Calculated properties

* TbInSiO5 (P2_12_12_1, no. 19): r2SCAN enthalpy of formation -2.93 eV atom⁻¹
* LaF (P-3m1, no. 164): r2SCAN enthalpy of formation -2.77 eV atom⁻¹
* Ca3RhBi3 (P-3m1, no. 164): r2SCAN enthalpy of formation -0.76 eV atom⁻¹
* ScMoO2 (P-1, no. 2): r2SCAN enthalpy of formation -2.68 eV atom⁻¹
* InGe2Sb (I-42d, no. 122): r2SCAN+rVV10 enthalpy of formation 0.08 eV atom⁻¹
* FeSc2AlO6 (P31m, no. 157): r2SCAN+U enthalpy of formation -3.23 eV atom⁻¹
* Ni3MnO6 (R3, no. 146): r2SCAN+U enthalpy of formation -1.30 eV atom⁻¹
* TaZn2 (Fd-3m, no. 227), spin-unpolarized: r2SCAN enthalpy of formation -0.16 eV atom⁻¹
* Zn3Sb2P4 (P2_1/c, no. 14): r2SCAN+rVV10 enthalpy of formation -0.20 eV atom⁻¹
* CrSn3P4 (P-1, no. 2): r2SCAN+rVV10 enthalpy of formation -0.16 eV atom⁻¹
* Li12Mo6O23(O2) (P1, no. 1), spin-unpolarized: r2SCAN+rVV10 enthalpy of formation -2.26 eV atom⁻¹
* NbNiP2 (P-3m1, no. 164): r2SCAN+rVV10 enthalpy of formation -0.82 eV atom⁻¹
* SrMo2O4 (P-1, no. 2): r2SCAN enthalpy of formation -2.32 eV atom⁻¹
* La3Au5Si2 (P-6m2, no. 187): r2SCAN enthalpy of formation -0.83 eV atom⁻¹
* AuVSe3 (P2/m, no. 10): r2SCAN+rVV10 enthalpy of formation -0.50 eV atom⁻¹
* Cu4FeGaRh4O11 (P3m1, no. 156): r2SCAN+U enthalpy of formation -1.10 eV atom⁻¹
* AlRhTiO5 (P2/c, no. 13), spin-unpolarized: r2SCAN+U enthalpy of formation -2.52 eV atom⁻¹
* SO (P21): r2SCAN+rVV10 enthalpy of formation -0.79 eV atom⁻¹
* Cs2PbZnO4 (I-4): r2SCAN enthalpy of formation -1.38 eV atom⁻¹
* Li2VMo3N6 (P6_3/mcm, no. 193): r2SCAN enthalpy of formation -0.95 eV atom⁻¹
* Y2SbS3 (P-3m1, no. 164): r2SCAN+rVV10 enthalpy of formation -1.91 eV atom⁻¹
* LaTiAs2 (Fd-3m, no. 227): r2SCAN+rVV10 enthalpy of formation -1.34 eV atom⁻¹
* Mg2Sc2Se5 (P-3m1): r2SCAN+rVV10 enthalpy of formation -1.53 eV atom⁻¹
* VCu (P21/m): PBEsol enthalpy of formation 0.01 eV atom⁻¹